1. Cd2Hg2ZnSe5 (R3m): r2SCAN+D3(BJ)-ATM+SOC energy of formation -0.55 eV/atom
2. lithium disulfide (P-1, #2): HSE06 calculated smallest direct gap 2.967 eV
3. infinite-layer SrCuO2 (P4/mmm), +1.6% biaxial strain in the (001) plane: r2SCAN lattice constant a 3.968 Å, lattice constant c 3.422 Å, density 5.646 g/cm³, mean distance to the nearest neighbour 2.143 Å, shortest distance from Sr to its first shell of neighbours 2.620 Å, longest distance from Sr to its first shell of neighbours 2.620 Å; vs measured: unstrained SrCuO2 (Cmcm): density 5.32 g/cm³ (single crystal, X-ray density); unstrained SrCuO2 (tetragonal, P4/mmm): a = 3.93, c = 3.43 Å
4. In4Sn2TeS (I-4, #82), using the Ga4Sn2TeS cell parameters: PET-MAD-S 1.6 (machine-learned potential) lowest optical phonon at the zone centre (negative if imaginary) -39.92 cm⁻¹
5. Cu2MgGeS2Te2 (Fmm2, #42), using the Cu2CdGeS2Te2 cell parameters: evGW0@r2SCAN calculated band gap 0.84 eV
6. SrPt2ZnIn (I-4m2): HSE06 (remark: doubtful: it includes the strain energy of another functional's geometry) energy of formation -0.76 eV/atom
7. AuGaSSe (I212121): SevenNet-0 (machine-learned potential) (remark: doubtful: it relaxed to a cell whose proportions differ from the given one's by over 8%) shear modulus (Hill average) 14.20 GPa, Young's modulus (Hill average) 39.10 GPa, Poisson's ratio (Hill average) 0.376, longitudinal speed of sound in a polycrystal 3.256 km/s, transverse speed of sound in a polycrystal 1.450 km/s, elastic Debye temperature 170.8 K
8. B4P2AsSb (P3m1): PET-OMat-S (machine-learned potential) (remark: without LO-TO splitting) top optical phonon 740 cm-1
9. FeB2 (P6/mmm), on the lattice of MoB2: r2SCAN net moment 1.14 μB/atom
10. Ta4CoCuAl4 (Amm2): PBEsol (remark: without LO-TO splitting) top optical phonon 356 cm-1
11. MgAl2HfN4 (P2/m, #10): HSE06 hole mass (harmonic mean over directions) 0.485 m_e
12. FeGaGe (F-43m, #216): vdW-DF3-opt2 volume 14.8 Å³/atom
13. MgZn3Te4 (Pm): PBEsol (remark: doubtful) mean electronic relative permittivity 7.949, long-wavelength refractive index (mean over directions) 2.819
14. ZrAgZn2 (Fm-3m, #225): optB88-vdW volume 16.7 Å³/atom
15. vanadium digermanide (P6222, #180): PBEsol density of states within about 0.2 eV of the Fermi level 0.625 states/eV per atom
16. Ca2RhCuGa (Imm2, #44), under 1.5 GPa: HSE06 volume 20.5 Å³/atom
17. BaAg2As2 (P4/mmm, #123): r2SCAN (remark: without LO-TO splitting) top optical phonon 154 cm-1
18. Rb2PdSSe (Imm2): r2SCAN+D3(BJ)-ATM (remark: doubtful) hole mass (harmonic mean over directions) 1.196 m_e
19. PrMn2GeSi (I4mm): HSE06 (remark: doubtful) volume 19.5 Å³/atom
20. Cd4SeSPo2 (I-4, #82): HSE06 highest zone-centre vibration of the computed cell 250.0 cm⁻¹, energy of mixing from Cd2SPo and Cd2SePo in the I-42d structure 0.625 meV/atom
21. AlN (F-43m): G0W0+BSE refractive index at 589 nm with excitons 2.197; vs measured: AlN (P63mc): refractive index 2.2
22. InSnSb (P3m1): PBEsol (remark: without LO-TO splitting) top optical phonon 122 cm-1
23. Sc2Se (P63mc, #186): MACE-MPA-0 (machine-learned potential) (remark: without LO-TO splitting) top optical phonon 221 cm-1
24. KCuCl2 (R-3m, #166), biaxially strained by +1% in the (0001) plane: PBEsol lowest optical phonon at the zone centre (negative if imaginary) 83.61 cm⁻¹, mean electronic relative permittivity 2.303, long-wavelength refractive index (mean over directions) 1.517, birefringence (extraordinary less ordinary index) 0.144
25. RbCd2BO3Br2 (R32, #155): SevenNet-l3i5 (machine-learned potential) volume 29.0 Å³/atom
26. Fe5Ga (C2/m, #12), under uniaxial strain of +2.4% in the [010] direction, other dimensions fixed: HSE06 density of states within about 0.2 eV of the Fermi level 0.369 states/eV per atom, spin polarisation near the Fermi level -37.96 %, largest spin moment on one atom 3.097 μB, energy relative to the unstrained cell 6.477 meV/atom, uniaxial stress, positive in tension 6.473 GPa
27. NiAs-type scandium monotelluride: r2SCAN+SOC density of states within about 0.2 eV of the Fermi level 0.716 states/eV per atom, mean Fermi velocity 3.585 10⁵ m/s
28. Hf3CP2 (Immm): MACE-MPA-0 (machine-learned potential) bulk modulus 138 GPa
29. ZrTiPtS6 (P3m1, #156): MGGAC mean electron mass 1.02 m_e
30. CrNi2Pd (P4/mmm): r2SCAN lowest optical phonon at the zone centre (negative if imaginary) 169.5 cm⁻¹
31. Sr2AuN (R3m, #160): PBEsol calculated band gap 0.57 eV
32. MgCoMn3O8 (P63mc, #186): PBEsol+SOC (remark: not the ground state; doubtful: the gap is so narrow that the bands may be inverted) hole mass (harmonic mean over directions) 5.632 m_e